{"compound": "C7H8ClNO2", "space_group": "P21/c", "method": "HSE06", "calculated E_gap [eV]": 4.47}
{"compound": "KTiBr4", "space_group": "P-1", "method": "HSE06", "calculated E_gap [eV]": 2.86}
{"compound": "CoGeRuSc", "space_group": "F-43m", "method": "r2SCAN", "calculated E_gap [eV]": 0.00}
{"compound": "As2CaIr2", "space_group": "P3221", "method": "HSE06", "calculated E_gap [eV]": 0.67}
{"compound": "C8H26O4Pt2", "space_group": "P-1", "method": "HSE06", "calculated E_gap [eV]": 4.75}
{"compound": "Fe3MoPt12", "space_group": "P4/mmm", "method": "HSE06", "calculated E_gap [eV]": 0.00}
{"compound": "BaCmCl5", "space_group": "C2/c", "method": "HSE06", "calculated E_gap [eV]": 5.41}
{"compound": "TlInGeF6", "space_group": "P3m1", "method": "HSE06", "calculated E_gap [eV]": 4.65}
{"compound": "Nb4NiS8", "space_group": "P63/mmc", "method": "HSE06", "calculated E_gap [eV]": 0.00}
{"compound": "F6HPuTl", "space_group": "P1", "method": "r2SCAN", "calculated E_gap [eV]": 1.51}
{"compound": "GaPtSb", "space_group": "F-43m", "method": "r2SCAN", "calculated E_gap [eV]": 0.00}
{"compound": "O7Ti2V2", "space_group": "P1", "method": "HSE06", "calculated E_gap [eV]": 2.04}